DFT results

[r2SCAN+rVV10] Bi2Sn4SiO13 (010) in C2/c, no. 15: surface energy σ = 1.24 J m-2
[r2SCAN+rVV10] CaTi3Sb4 (001) in Fmmm, no. 69: surface energy σ = 0.49 J m-2
[r2SCAN+rVV10] RhZn2Ga (110) in Cmme, no. 67: surface energy σ = 1.44 J m-2
[r2SCAN] HfTi2Mo3C6 (01-12) in R3m, no. 160: surface energy σ = 2.74 J m-2